DFT results

* Nb3W4Mo (P4mm), (110) face, 6.7 Å film: HSEsol (remark: doubtful: it includes the strain energy of another functional's geometry) surface energy per unit area 3.48 J m⁻²